Formula & Symmetry & Case & Functional & Result \\
\hline
V2O2(CN2) & P-3m1 & temp. 300 K & r2SCAN meta-GGA & Λ_median of heat-carrying phonons 14 nm; thermal-conductivity-weighted median phonon group velocity 3.7 km/s; thermal-conductivity-weighted median phonon lifetime 3.2 ps \\
MgVO2 & Fd-3m & - & r2SCAN+U and HSE06 & high-frequency relative permittivity 4.05; ionic dielectric constant 5.19; n 2.01; refractive index anisotropy (Δn) 0.000; normal-incidence reflectance below the band gap 0.113; high-frequency polarizability α∞ 4.66 Å³ per formula unit \\